perovskite SrTiO3 with 1 Ba for Sr in 4 formula units, stress-free
functional: r2SCAN+rVV10
remark: not checked against measurements; a lower form of the perovskite cell exists
ΔEf w.r.t. 0.75 SrTiO3 + 0.25 BaTiO3 (both perovskite): 23.3 meV per formula unit

(111) superlattice composed of the perovskites SrTiO3 and BaTiO3, 3 and 1 cation planes in turn, stress-free
functional: r2SCAN+rVV10
remark: not checked against measurements
ΔEf w.r.t. 0.75 SrTiO3 + 0.25 BaTiO3 (both perovskite): 26.7 meV per formula unit